Calculated properties

Q: What does DFT-PBE give for Al2TaNbN4O2 (P1, no. 1) (-2.4% uniaxial deformation along [100], cell otherwise fixed)?
A: The mean distance to the nearest neighbour is 1.829 Å, the shortest distance from N to its first shell of neighbours is 1.852 Å and the longest distance from N to its first shell of neighbours is 1.969 Å.

Task: estimate the DFT-PBEsol result for Pb3Zn3SSe5 (P3m1, no. 156) (remark: doubtful: the gap is so narrow that the bands may be inverted).
Answer: hole mass (harmonic mean over directions) 1.089 m_e

Task: estimate the DFT-PBEsol result for Ta3Nb2C5 (R-3m) (+2% uniaxial strain along [11-20]).
Answer: lattice constant a 3.148 Å, lattice constant c 38.32 Å, density 11.81 g/cm³, mean distance to the nearest neighbour 2.214 Å, shortest distance from Nb to its first shell of neighbours 2.216 Å and longest distance from Nb to its first shell of neighbours 2.246 Å

Q: What does DFT (r2SCAN) give for YInAlGaO6 (R3)?
A: The calculated smallest direct gap is 3.597 eV.